DFT results

* Rb2PtUO6 (Fm-3m): r2SCAN with spin–orbit coupling valence-band spin splitting Δv 0.00 meV, valence-band spin-splitting strength αv 0.00 eV Å, magnitude of the conduction-band spin splitting 0.00 meV, conduction-band spin-splitting coefficient α 0.00 eV Å
* C₂₀H₁₄N₂ (P1̄): r2SCAN with spin–orbit coupling valence-band spin splitting Δv 0.00 meV, valence-band spin-splitting strength αv 0.00 eV Å, magnitude of the conduction-band spin splitting 0.00 meV, conduction-band spin-splitting coefficient α 0.00 eV Å